formula	space group	system	functional	remark	result
hexagonal gallium(III) nitride	-	manganese substitutional on gallium next to an arsenic substitutional on nitrogen, charge 0, spin 2, about C3v symmetry, nucleus: Ga with 4 N at 1.92 to 1.99 Å, 2.8 Å from the atom with the most spin, mean of 3 alike	hybrid DFT (HSE06)	-	⁶⁹Ga quadrupolar coupling constant C$_{Q}$ 10.9 MHz; η 0.73; site spin magnetisation (Voronoi-cell integration) 0.003 electrons; site-projected net spin of s character (PAW sphere) 0.001 electrons; PAW-sphere p spin population of the atom -0.002 electrons; d-orbital spin population in the atom's PAW sphere 0.003 electrons
HfO$_{2}$:Sr (Pca2₁, 6.25% cation-site substitution, 3.12% of O sites vacant for charge balance)	-	ε = 0% (biaxial), (001) film, Hf$_{30}$Sr$_{2}$O$_{62}$ SQS supercell, uniform P reversal, oxygen moving across the cation planes via a Pbcm structure	r²SCAN+rVV10	-	mean anion displacement relative to the cations 0.676 angstrom; effective charge per anion over the polarisation reversal path -2.02 e
As vacancy near the Al$_{2}$O$_{3}$/In$_{0.5}$Ga$_{0.5}$As(001) interface with As termination	-	3.8 Å from interface 1 toward the In$_{0.5}$Ga$_{0.5}$As bulk, top As-terminated (001) In$_{0.5}$Ga$_{0.5}$As/Al$_{2}$O$_{3}$ boundary, bonds to 2 Ga + 2 In	hybrid DFT (HSE06)	one site in one model; this method missed its lab check	isotropic part of the 69Ga hyperfine tensor at the atom with the largest spin, charge state -2 969.3 MHz
monoclinic ZrO2	P21/c	N on O's site next to Si on Zr's site, charge -1, at a 4-fold site of O, C1 symmetry, atom: the defect's Si, with 3 O and 1 N as neighbours	DFT (r2SCAN)	-	single-atom spring constant k$_{max}$ along the stiffest direction with all other atoms clamped 37.6 eV/Å²; middle eigenvalue of the on-site force-constant matrix with all other atoms held fixed 36.8 eV/Å²; on-site force constant along the softest direction (all other atoms fixed) 27.3 eV/Å²
amorphous In-Zn oxide (In:Zn = 5:1)	-	In atom (bonded to 5 O; 3.52 Å from the defect) at an O vacancy holding two H (charge +2; as one H on metal and a hydroxyl; the missing O was bonded to 3 In; nearest metals In at 2.0 Å, In at 2.3 Å, In at 2.7 Å, Zn at 2.8 Å and In at 3.5 Å)	DFT (r2SCAN)	not checked against measurements; a learned potential made the glass; without the cell's charged background, about 0.2 eV higher per unit of positive charge; with the core hole its sign may differ	initial-state indium 1s core-electron binding energy minus its mean value in the film without defects 0.05 eV; initial-state In 1s core-level shift (CLS) from the same atom's binding energy in the pristine structure 0.07 eV
MoC (molybdenum monocarbide)	P$\bar{6}$m2, no. 187	manganese diffusing by the vacancy mechanism, Mo-site substitutional–vacancy pair, vacancy also on the Mo site	RPBE on r²SCAN geometries	the same calculation in r2SCAN missed its lab check	activation energy of diffusion at a fixed vacancy concentration 2.86 eV
amorphous In-Ga oxide (In:Ga = 1:2)	-	Ga atom (bonded to 4 O at 1.83 to 1.91 Å), defect-free, quenched sample 8	LAK on r²SCAN geometries	such values missed their lab check; a learned potential made the glass	⁷¹Ga quadrupole coupling constant (C_Q) 16.0 MHz
adsorbate-free InP(110)	-	etch step HF(g) → F (on 1 In) + H (on 1 P) (HF splitting its H-F bond, starting over In and P), lateral cell size: 1.47 nm²	r²SCAN+rVV10	-	μ$_{⊥}$(TS) − μ$_{⊥}$(initial surface) per cell, positive toward the vacuum -0.07 e Å; Δμ$_{z}$ per cell (surface with adsorbed products − initial surface, z pointing out of the surface) -0.15 e Å
the reaction Ta((CH3)3CN)(N(CH3)2)2(NH)* + H* → Ta((CH3)3CN)(N(CH3)2)(NH)* + HN(CH3)2* on N-terminated ε-TaN(10-11)	-	-	harmonic transition-state theory on rev-vdW-DF2	this method missed its lab check on barriers	lg(k$_{f}$/s⁻¹) at 200 °C, site-normalised, unit coverages -8.2; lg(k$_{f}$/s⁻¹) at 300 °C, site-normalised, unit coverages -4.5; lg(k$_{f}$/s⁻¹) at 400 °C, site-normalised, unit coverages -2.0; log10(k$_{rev}$/s⁻¹) at 300 °C, per site at unit coverages -8.4
zircon (ZrSiO$_{4}$)	-	hydrogen interstitial defect next to an yttrium substitutional on zirconium, q = 0, point group C1	DFT (r2SCAN)	the structure may be metastable in r2SCAN	H–O bond length at the defect 0.994 angstrom; H...O separation between the hydrogen of the defect and the closest acceptor it points towards 1.878 angstrom; total magnetic moment (spin contribution) 0 μB
diamond cubic Si	Fd-3m	Au on Si's site next to Bi on Si's site, charge +1, spin 3/2, about C3v symmetry, nucleus: Si with 3 Si at 2.34 Å and 1 Au at 2.41 Å, 2.41 Å from the atom with the most spin, mean of 3 alike	r²SCAN on HSE06 geometries	the ground state is unsure; the isotropic part lacks core polarization	isotropic part of the ²⁹Si hyperfine tensor -24.9 MHz; silicon-29 dipolar hyperfine coupling constant (A∥ − A$_{iso}$)/2 -10.3 MHz
reaction NiCp2(g) → Ni(s) + 5 C2H2(g)	-	-	ωB97M(2) with measured sublimation enthalpies	the same calculation in ωB97M-V missed its lab check	298 K reaction enthalpy 9.52 eV
AlN (aluminium nitride)	P6$_{3}$mc, no. 186	Al-site Co at a c-type TSD, Burgers vector b = [0001], ξ ∥ [0001], most stable core structure found, defect spacing of 10.0 Å along the dislocation line	DFT (r2SCAN)	this method missed its lab check in Si	binding energy to the dislocation (positive = attractive) at a Fermi level 1.18 eV above the VBM 2.47 eV; binding energy to the dislocation (positive = attractive) at a Fermi level 3.33 eV above the VBM 2.25 eV
ZrB2	P6/mmm	added Fe atom, having taken the site of one B, which it pushed off	PBEsol on r²SCAN geometries	-	local magnetic moment on Fe 0 μB
pristine rutile GeO$_{2}$(110)	-	etch step CH2F2(g) → CH2F (on 1 O) + F (on 1 Ge) (CH2F2 breaking its C-F bond), lateral cell size: 1.07 nm²	RPBE//r²SCAN+rVV10	not checked against measurements; sensitive to the slab's thickness	reaction barrier measured from the adsorbed initial state 1.27 eV; transition-state energy relative to the separated reactants 1.41 eV; reverse barrier height 2.28 eV; overall activation energy (maximum energy increase from any state to any subsequent state) 1.41 eV
ZrCl$_{4}$ + SiF$_{4}$ → ZrCl$_{3}$F + SiClF$_{3}$ ligand-exchange transition state in the gas phase	-	on the singlet potential energy surface	ωB97X-D3(BJ)	-	magnitude of the imaginary wavenumber 83 cm⁻¹; Hirshfeld fragment charge (first reactant) 0.14 e
amorphous In-Zn mixed oxide with a molar In-to-Zn ratio of 1:5	-	O atom (of a hydroxyl; neighbours Zn at 1.97 Å (which has 5 O), Zn at 2.03 Å (5 O), Zn at 2.10 Å (5 O); H at 0.969 Å; 0.97 Å from the defect) at interstitial H (charge +1; as a hydroxyl; nearest metals Zn at 2.4 Å, Zn at 2.5 Å, Zn at 2.6 Å, Zn at 2.6 Å and Zn at 2.7 Å)	LAK with a full core hole on r²SCAN geometries	such values missed their lab check; a learned potential made the glass; includes a lasting rearrangement of the glass	oxygen K-edge absorption threshold shift ΔE relative to the same atom in the absence of the defect 1.26 eV; shift of the intensity-weighted mean energy of the O K-edge absorption vs. the same atom with the defect absent 1.28 eV
beta-Si3N4	P63/m	P on Si's site next to Ti on Si's site, charge -2, spin 1/2, about C1 symmetry, nucleus: Si with 4 N at 1.67 to 1.75 Å, 3.1 Å from the atom with the most spin	r²SCAN on HSE06 geometries	the isotropic part lacks core polarization	isotropic part of the ²⁹Si hyperfine tensor -17.7 MHz; silicon-29 dipolar hyperfine coupling constant (A∥ − A$_{iso}$)/2 -1.11 MHz
Si0.5Ge0.5(100)-(2×1), with one H on each dimer atom	-	etch step (*Ge)2(*SiH)Ge• + CH3F(g) → (*Ge)2(*SiH)GeF + CH3(g) (the dangling bond taking F from CH3F), 1.22 nm² cell	r²SCAN+rVV10	this method missed its lab check on barriers; one random arrangement of the alloy; semilocal DFT tends to lower or remove radicals' barriers	reaction barrier measured from the adsorbed initial state 1.06 eV; transition-state energy relative to the separated reactants 0.81 eV; backward barrier from the surface-bound products 1.02 eV; overall energy barrier (largest increase from any state to a subsequent one, including desorption) 1.06 eV
amorphous In-Ga mixed oxide with a molar In-to-Ga ratio of 2:1	-	In atom (bonded to 6 O at 2.06 to 2.64 Å), pristine, quenched model 7	r²SCAN with semicore states	such values missed their lab check, which had only other elements; a learned potential made the glass	¹¹⁵In quadrupolar coupling constant C_Q 257 MHz
solid C6H18AsCl2NSi2 (SMILES C[Si](C)(C)N([As](Cl)Cl)[Si](C)(C)C)	-	P$\bar{1}$ molecular crystal with 2 formula units in the primitive unit cell	PBE0-D4//rev-vdW-DF2	the same calculation in rev-vdW-DF2 missed its lab check on differences between like compounds; melting and decomposition are ignored	log₁₀(P$_{sat}$/Pa) at 25 °C 1.0; log₁₀(P$_{sat}$/Pa) at 50 °C 2.2; log₁₀(P$_{sat}$/Pa) at 100 °C 4.0; log₁₀(P$_{sat}$/Pa) at 150 °C 5.3; T$_{sub}$ at a vapor pressure of 1 Torr 322 K
Nb diffusion along the Mo(110)/Ti-terminated TiN(111) coincidence interface	-	coincidence-site match of 14:13 surface cells, θ = 0.8°, TiN strain 0.2%, -2.7%	DFT (PBEsol)	the same calculation in r2SCAN missed its lab check; an idealized interface	E(substitutional Nb) − E(most stable Nb state there) 0.00 eV; ΔE(Nb_Mo–V_Mo) vs. the lowest-energy Nb configuration there 2.83 eV
m-hafnium dioxide	-	sulfur substitutional on oxygen next to an indium substitutional on hafnium, charge 0, spin 1/2, on the O site with 3 Hf at a mean 2.08 Å, about C1 symmetry, nucleus: O with 3 Hf at 2.08 to 2.14 Å, 2.99 Å from the atom with the most spin	hybrid DFT (HSE06)	this charge is never the stable one	PAW-sphere p spin population of the atom 0.020 electrons
neighbouring Nb_W + F_S defect pair in a free-standing 2H-WS$_{2}$ monolayer	-	-	dielectric-dependent range-separated hybrid r²SCAN	such values missed their lab check	(0/−) acceptor level above the valence band 2.49 eV; (0/−) acceptor level below the conduction band 0.44 eV; vacuum-aligned ε(0/-1) -3.94 eV
oxygen vacancy near the a-La$_{2}$O$_{3}$/a-HfO$_{2}$ interface	-	5.4 Å deep in the a-HfO$_{2}$ layer measured from interface 1, bonded to 3 Hf	DFT (r2SCAN)	one site in one model; the carrier is trapped on other atoms nearby; not converged with the cell's size; the same calculation in HSE06 missed its lab check	U_eff (q = 0) 0.79 eV
Ge(110) terminated with one F per outermost Ge atom	-	etch step H(g) → H (on its neighbour Ge), with the surface's Ge-Ge parted (the first reaction of H• near the Ge-Ge chain bond of (*Ge)(*GeF)2GeF), in-plane supercell area: 1.36 nm2	HSE06-D3(BJ)//r²SCAN+rVV10	not checked against measurements	ΔE$_{rxn}$ (separated reactants → product) -1.19 eV
transition state of the gas-phase silylation Ni(Me-amd)2 + Si2H6 → Ni(Me-amd)(SiH3) + SiH3N(C(CH3)(NCH3))(CH3)	-	triplet path; Me-amd: N,N'-dimethylacetamidinate	ωB97X-D3(BJ)	-	magnitude of the imaginary wavenumber 121 cm⁻¹; Ni–Si bond length (additional bond between the reactants) 2.22 angstrom; Mayer bond order (MBO) of the additional Ni–Si bond linking the reactants 0.54; Ni–H bond length (additional bond between the reactants) 1.69 angstrom; Mayer bond order (MBO) of the additional Ni–H bond linking the reactants 0.47; Hirshfeld fragment charge (first reactant) 0.09 e
EtOH adsorbed on hydroxylated tetragonal SrTiO3(001), SrO-ended, with 3.3 OH that bridge two Sr and 3.3 lattice OH per nm²	-	coverage 0.83 per nm², reacted: split into C2H5O (on Sr) and H (on O), 1 O-H bond opened	rev-vdW-DF2//r²SCAN+rVV10	not checked against measurements; the real surface's reconstruction is left out; the surface is metastable, as it has a lower form; other products may be lower	adsorption energy of the reacted state relative to the gas-phase molecule (negative if exothermic) -1.07 eV
TiSi$_{2}$O$_{6}$ in non-crystalline form	-	one Kr atom, at one cell's bottleneck, in a ring of 3 Ti, 4 Si and 7 O atoms, centred 2.19 Å from the nearest atom of the undisturbed glass, closest contact Kr to O 2.66 Å	PBE0-D3(BJ) on r²SCAN+rVV10 geometries	not checked against measurements; a learned potential made the glass; counted from a lower form of the glass	activation energy for diffusion, from the most stable site to the top of the easiest path through the glass 1.91 eV
Ru(Me-amd)2(CO)2 adsorbed on Ru(10-15) precovered with 5.9 O per nm²	-	1.69 nm² cell, Me-amd: N,N'-dimethylacetamidinate	optB88-vdW//rev-vdW-DF2	the same calculation in rev-vdW-DF2 missed its lab check on clean surfaces; the layer rearranges into a higher form than its reference, and a lower one may exist; an adsorbed state may be short-lived; the search may have missed a lower arrangement of the layer; it binds differently on the clean surface	ΔE$_{ads}$ relative to the clean surface (positive = weaker adsorption) 1.61 eV
4H-carborundum	-	phosphorus interstitial defect	r²SCAN with HSE06 band edges	a lower state may be missing; the guest may have taken a host atom's site; an unsure finite-size correction; the host's gap may be too narrow	(5+/3+) transition level above the valence band 0.54 eV; (5+/3+) transition level below the conduction band 2.60 eV
coherent, periodic (001) multilayer of perovskite-phase BaTiO$_{3}$ and BaZrO$_{3}$	-	3/1 SL, zero-stress cell, space group 26 (Pmc2₁), pseudocubic frame, a ≤ b	r²SCAN+rVV10	not checked against measurements	length of lattice vector a 4.105 angstrom; cell length b 4.105 angstrom; unit-cell dimension c 3.993 angstrom; formula-unit volume 67.30 Å3; average bond angle at the anions bridging octahedra 171.6 deg; maximum absolute deviation of the lattice angles α, β, γ from 90° 0.4 deg